PET-OMat-S (machine-learned potential) gives hexagonal In2Ca (P63/mmc, no. 194) (+1% biaxial strain in the (10-10) plane) a V/N of 28.2 A^3/atom. DFT (PBEsol) gives cubic Cu4ScY3 (Im-3m, no. 229) (-1% biaxial strain in the (111) plane) a density of states N(E) averaged over approximately E_F ± 0.2 eV of 0.630 states/eV per atom, an E_strain of 1.908 meV per atom and an average in-plane stress (tensile positive) of -1.551 GPa.